{"formula": "hexagonal intermetallic AgAl", "sg": "P-6m2", "case": "neutral Al vacancy defect (VAl), +0.8% biaxial strain in the (0001) plane, 36-atom supercell", "xc": "DFT (PBEsol)", "average nearest-neighbor outward relaxation at the defect site [Å]": -0.033, "maximum atomic displacement in the host lattice [Å]": 0.065}
{"formula": "TiTaNbC3", "sg": "I4mm", "case": "neutral Ti-on-Ta antisite, 30-atom cell", "xc": "DFT (PBEsol)", "average nearest-neighbor outward relaxation at the defect site [Å]": -0.014, "maximum atomic displacement in the host lattice [Å]": 0.020}
{"formula": "rhombohedral intermetallic NiFe", "sg": "R-3m", "case": "neutral Fe vacancy defect (VFe), 32-atom supercell", "xc": "DFT (PBE)", "average nearest-neighbor outward relaxation at the defect site [Å]": -0.036, "maximum atomic displacement in the host lattice [Å]": 0.044}
{"formula": "orthorhombic TiWSi4 (titanium tungsten silicide)", "sg": "F222", "case": "neutral Ti vacancy defect (VTi), 36-atom supercell", "xc": "DFT (PBEsol)", "average nearest-neighbor outward relaxation at the defect site [Å]": -0.047, "maximum atomic displacement in the host lattice [Å]": 0.151}
{"formula": "monoclinic Pb4SnSe5 (lead tin selenide)", "sg": "C2/m", "case": "neutral Sn on the Pb site (SnPb) (site 1 of 2), 30-atom supercell", "xc": "DFT (PBEsol)", "average nearest-neighbor outward relaxation at the defect site [Å]": -0.051, "maximum atomic displacement in the host lattice [Å]": 0.053}
{"formula": "monoclinic SnSi5C6", "sg": "Cm", "case": "neutral Si vacancy defect (VSi) (site 1 of 5), 36-atom supercell", "xc": "r2SCAN meta-GGA", "average nearest-neighbor outward relaxation at the defect site [Å]": -0.007, "maximum atomic displacement in the host lattice [Å]": 0.600}
{"formula": "monoclinic Mn2SeTe", "sg": "Cm", "case": "neutral Te vacancy defect (VTe), 32-atom supercell", "xc": "DFT (PBE)", "remark": "doubtful: the cell, or its vacuum, may be too small for this result", "average nearest-neighbor outward relaxation at the defect site [Å]": -0.077, "maximum atomic displacement in the host lattice [Å]": 1.308}
{"formula": "trigonal Pb3C2Ge", "sg": "P3m1", "case": "neutral Ge vacancy defect (VGe), 24-atom supercell", "xc": "DFT (PBE)", "average nearest-neighbor outward relaxation at the defect site [Å]": -0.334, "maximum atomic displacement in the host lattice [Å]": 0.721}
{"formula": "ScV2N2Br", "sg": "P-6m2", "case": "neutral N vacancy, 24-atom cell", "xc": "DFT (PBEsol)", "average nearest-neighbor outward relaxation at the defect site [Å]": 0.168, "maximum atomic displacement in the host lattice [Å]": 0.171}
{"formula": "hexagonal Sr2TlAsI2", "sg": "P-6m2", "case": "neutral As on the Tl site (AsTl), (0001) biaxial strain ε = +0.75% (indexed on the ordered crystal's axes), 24 atoms per cell", "xc": "DFT (PBE)", "average nearest-neighbor outward relaxation at the defect site [Å]": 0.131, "maximum atomic displacement in the host lattice [Å]": 0.134}
{"formula": "InAl2PAs2", "sg": "Imm2", "case": "neutral Al vacancy (next to 2 As and 2 P), 30-atom cell", "xc": "DFT (PBE)", "average nearest-neighbor outward relaxation at the defect site [Å]": -0.078, "maximum atomic displacement in the host lattice [Å]": 0.123}
{"formula": "BiInSb2Te6", "sg": "Imm2", "case": "neutral Te vacancy (site 5 of 6), 30-atom cell", "xc": "DFT (PBE)", "average nearest-neighbor outward relaxation at the defect site [Å]": -0.222, "maximum atomic displacement in the host lattice [Å]": 0.683}
{"formula": "InGa3N4", "sg": "P63mc", "case": "neutral In vacancy, 32-atom cell", "xc": "DFT (PBE)", "average nearest-neighbor outward relaxation at the defect site [Å]": 0.145, "maximum atomic displacement in the host lattice [Å]": 0.194}
{"formula": "SnGe", "sg": "P63mc", "case": "neutral Ge vacancy, 36-atom cell", "xc": "DFT (PBEsol)", "average nearest-neighbor outward relaxation at the defect site [Å]": -0.421, "maximum atomic displacement in the host lattice [Å]": 0.474}
{"formula": "tetragonal intermetallic Tc2Al", "sg": "I4/mmm", "case": "neutral Tc vacancy defect (VTc), 27-atom supercell", "xc": "DFT (PBEsol)", "average nearest-neighbor outward relaxation at the defect site [Å]": -0.027, "maximum atomic displacement in the host lattice [Å]": 0.093}
{"formula": "B2 CoAl", "sg": "Pm-3m", "case": "neutral Co vacancy defect (VCo), 32-atom supercell", "xc": "DFT (PBEsol)", "average nearest-neighbor outward relaxation at the defect site [Å]": -0.063, "maximum atomic displacement in the host lattice [Å]": 0.063}